Calculated properties

crystal; space group; theory; states at the Fermi level [per eV per atom]
BaRhPt2In4; R-3m; r2SCAN; 0.48
GaTiSe3; P2_1/m; r2SCAN+rVV10; 0.17